First-principles data

With DFT-r2SCAN, we obtain for PbVO3 in P4mm a formation enthalpy of -2.13 eV per atom.

Calculations on Bi2Zr in Pnnm (no spin) with r2SCAN+rVV10 yield a formation enthalpy of -0.39 eV per atom.

With r2SCAN+U, we obtain for BaCo2RuO5 in R-3m a formation enthalpy of -1.68 eV per atom.

With DFT-r2SCAN, we obtain for Ba2V2Se5 in P-1 a formation enthalpy of -1.56 eV per atom.

Calculations on Ge2MnRe in Pmc21 with DFT-r2SCAN yield a formation enthalpy of 0.01 eV per atom.

With r2SCAN+U+rVV10, we obtain for BiO5SiTi in P-1 a formation enthalpy of -2.62 eV per atom.

Calculations on CmPS3 in P-1 with r2SCAN+rVV10 yield a formation enthalpy of -1.20 eV per atom.

Calculations on O4SiV2 in Pnma with r2SCAN+U yield a formation enthalpy of -2.58 eV per atom.

With DFT-r2SCAN, we obtain for Be2AlO2N in P-3m1 a formation enthalpy of -2.41 eV per atom.

Calculations on Tl4Os3TaO12 in C2 with r2SCAN+rVV10 yield a formation enthalpy of -1.43 eV per atom.

With r2SCAN+rVV10, we obtain for Sc3Se4 in I4132 a formation enthalpy of -1.95 eV per atom.

Calculations on Al6Fe2LiPd3 in P4mm with DFT-r2SCAN yield a formation enthalpy of -0.59 eV per atom.

With DFT-r2SCAN, we obtain for La2MoO6 in P-3 a formation enthalpy of -3.08 eV per atom.

With DFT-r2SCAN, we obtain for O5RhSr3 in Pcca a formation enthalpy of -2.38 eV per atom.

With DFT-r2SCAN, we obtain for Al2As5Ba2Fe2Li4P in Pmm2 a formation enthalpy of -0.86 eV per atom.

With DFT-PBEsol, we obtain for Lu3Be2Si3 in Cmcm a formation enthalpy of -0.63 eV per atom.